Formula & System & Method & Remark & Emission width at 0 K (hole capture at charge -1) [eV] \\
\hline
m-hafnium oxide & S_O, on the O site with 3 Hf neighbours at a mean 2.08 Å, net spin 0 μB at charge 0 and 1 μB at charge -1 & DD-r2SCAN & the host also self-traps holes; such values missed their lab check & 0.52 \\